According to r²SCAN+U, AuCuO2 [No. 14] (temperature: 300) has a lattice thermal conductivity in its best direction at 300 K by the Boltzmann equation in r2SCAN+U of 14.97 W/(m K), a mean lattice thermal conductivity with one isotope of each element at 300 K by the Boltzmann equation in r2SCAN+U of 11.70 W/(m K), a share of the heat-carrying phonons' scattering that is by four-phonon collisions at 300 K by the Boltzmann equation in r2SCAN+U of 18.6 %, a free path beyond which half of the heat is carried at 300 K by the Boltzmann equation in r2SCAN+U of 24.5 nm, a lattice thermal conductivity along a at 300 K by the Boltzmann equation in r2SCAN+U of 9.37 W/(m K) and a lattice thermal conductivity along b at 300 K by the Boltzmann equation in r2SCAN+U of 10.32 W/(m K).

According to isotropic Eliashberg theory in r²SCAN, Be2V4C5 [No. 164] has a superconducting temperature by isotropic Eliashberg theory in r2SCAN of 4.1 K.